Calculated properties

Calculations on SrPb2O2Br2 (#12) with r2SCAN+rVV10 yield a layer thickness between outermost atomic planes of 4.31 angstrom, an interlayer spacing in the crystal of 6.66 angstrom and a shortest interlayer contact of 3.71 angstrom.
With r2SCAN+rVV10, we obtain for magnesium alanate (#164) a layer thickness between outermost atomic planes of 6.74 angstrom, a layer strain upon isolation from the bulk of -0.2 %, an interlayer spacing in the crystal of 5.72 angstrom and a shortest interlayer contact of 2.89 angstrom.
Calculations on Y3ZnC3 (#51) with r2SCAN+rVV10 yield a layer thickness between outermost atomic planes of 9.93 angstrom, an interlayer spacing in the crystal of 9.93 angstrom and a shortest interlayer contact of 3.24 angstrom.
With r2SCAN+rVV10, we obtain for Nb3VS8 (#166) a layer thickness between outermost atomic planes of 3.05 angstrom, a layer strain upon isolation from the bulk of 0.0 %, an interlayer spacing in the crystal of 6.02 angstrom and a shortest interlayer contact of 3.57 angstrom.
Calculations on BiTi2Se6 (#12) with r2SCAN+rVV10 yield a layer thickness between outermost atomic planes of 3.31 angstrom, an interlayer spacing in the crystal of 6.12 angstrom and a shortest interlayer contact of 3.16 angstrom.
Calculations on Ge3As2Se6 (R-3m) with r2SCAN+rVV10 yield a layer thickness between outermost atomic planes of 16.16 angstrom, a layer strain upon isolation from the bulk of -0.2 %, an interlayer spacing in the crystal of 19.03 angstrom and a shortest interlayer contact of 3.65 angstrom.
With r2SCAN+rVV10, we obtain for Ni2FeTe3 (#11) a layer thickness between outermost atomic planes of 3.92 angstrom, an interlayer spacing in the crystal of 6.64 angstrom and a shortest interlayer contact of 3.79 angstrom.
Calculations on Tl2GeO3 (#36) with r2SCAN+rVV10 yield a layer thickness between outermost atomic planes of 5.12 angstrom, an interlayer spacing in the crystal of 7.87 angstrom and a shortest interlayer contact of 3.73 angstrom.
With r2SCAN+rVV10, we obtain for gallium selenide (#194) a layer thickness between outermost atomic planes of 4.75 angstrom, a layer strain upon isolation from the bulk of 0.0 %, an interlayer spacing in the crystal of 8.06 angstrom and a shortest interlayer contact of 3.96 angstrom.
Calculations on AsTe2 (P-3m1) with r2SCAN+rVV10 yield a layer thickness between outermost atomic planes of 3.55 angstrom, a layer strain upon isolation from the bulk of -9.1 %, an interlayer spacing in the crystal of 5.42 angstrom and a shortest interlayer contact of 3.23 angstrom.
With r2SCAN+rVV10, we obtain for HfSeS (P3m1) a layer thickness between outermost atomic planes of 2.99 angstrom, a layer strain upon isolation from the bulk of 0.0 %, an interlayer spacing in the crystal of 6.05 angstrom and a shortest interlayer contact of 3.73 angstrom.
Calculations on Nb3SiTe6 (Pnma) with r2SCAN+rVV10 yield a layer thickness between outermost atomic planes of 3.80 angstrom, a layer strain upon isolation from the bulk of 0.0 %, an interlayer spacing in the crystal of 7.08 angstrom and a shortest interlayer contact of 3.92 angstrom.
With r2SCAN+rVV10, we obtain for Sn2TeI2 (R-3m) a layer thickness between outermost atomic planes of 7.41 angstrom, a layer strain upon isolation from the bulk of 0.0 %, an interlayer spacing in the crystal of 10.69 angstrom and a shortest interlayer contact of 4.18 angstrom.
With r2SCAN+rVV10, we obtain for BaSrRhCu (#160) a layer thickness between outermost atomic planes of 3.88 angstrom, a layer strain upon isolation from the bulk of 0.9 %, an interlayer spacing in the crystal of 8.07 angstrom and a shortest interlayer contact of 4.78 angstrom.
Calculations on RaPb2As2 (#166) with r2SCAN+rVV10 yield a layer thickness between outermost atomic planes of 7.25 angstrom, a layer strain upon isolation from the bulk of -1.5 %, an interlayer spacing in the crystal of 9.71 angstrom and a shortest interlayer contact of 3.63 angstrom.
Calculations on Ca2AlO3Br (#129) with r2SCAN+rVV10 yield a layer thickness between outermost atomic planes of 12.13 angstrom, a layer strain upon isolation from the bulk of 0.0 %, an interlayer spacing in the crystal of 15.00 angstrom and a shortest interlayer contact of 3.90 angstrom.
Calculations on AsPO4 (#11) with r2SCAN+rVV10 yield a layer thickness between outermost atomic planes of 2.85 angstrom, an interlayer spacing in the crystal of 5.06 angstrom and a shortest interlayer contact of 2.97 angstrom.
With r2SCAN+rVV10, we obtain for La2PI2 (#164) a layer thickness between outermost atomic planes of 7.50 angstrom, a layer strain upon isolation from the bulk of 0.0 %, an interlayer spacing in the crystal of 10.91 angstrom and a shortest interlayer contact of 4.24 angstrom.
Calculations on palladium diselenide (#61) with r2SCAN+rVV10 yield a layer thickness between outermost atomic planes of 1.52 angstrom, an interlayer spacing in the crystal of 3.85 angstrom and a shortest interlayer contact of 3.27 angstrom.
Calculations on Mn3CrS8 (#166) with r2SCAN+rVV10 yield a layer thickness between outermost atomic planes of 2.82 angstrom, an interlayer spacing in the crystal of 5.84 angstrom and a shortest interlayer contact of 3.58 angstrom.
With r2SCAN+rVV10, we obtain for Sb2AsP (Cm) a layer thickness between outermost atomic planes of 2.72 angstrom, an interlayer spacing in the crystal of 5.81 angstrom and a shortest interlayer contact of 3.79 angstrom.
Calculations on NaAg2RuBr8 (#10) with r2SCAN+rVV10 yield a layer thickness between outermost atomic planes of 3.17 angstrom, an interlayer spacing in the crystal of 5.91 angstrom and a shortest interlayer contact of 3.55 angstrom.
With r2SCAN+rVV10, we obtain for HfVTe4 (#10) a layer thickness between outermost atomic planes of 3.57 angstrom, an interlayer spacing in the crystal of 6.64 angstrom and a shortest interlayer contact of 3.87 angstrom.
Calculations on BaSrCuZn (R3m) with r2SCAN+rVV10 yield a layer thickness between outermost atomic planes of 4.08 angstrom, a layer strain upon isolation from the bulk of 0.4 %, an interlayer spacing in the crystal of 8.18 angstrom and a shortest interlayer contact of 4.73 angstrom.